{"compound": "Ba5C2F2", "space_group": "C2/m", "method": "r²SCAN", "largest atomic moment [μB]": 0.05, "magnetisation [T]": 0.02, "size of the spin polarisation at Fermi level [%]": 16}